{"formula": "NaFeS2", "sg": "P21/c", "xc": "DFT (r2SCAN)", "crystallographic density D_x [g cm⁻³]": 2.68, "signed distance to the hull of all other phases (positive above) [meV atom⁻¹]": -11, "cohesive energy per atom [eV/atom]": 3.83}
{"formula": "RbBi", "sg": "P21/c", "xc": "r2SCAN+rVV10", "crystallographic density D_x [g cm⁻³]": 5.53, "signed distance to the hull of all other phases (positive above) [meV atom⁻¹]": -26, "cohesive energy per atom [eV/atom]": 2.17}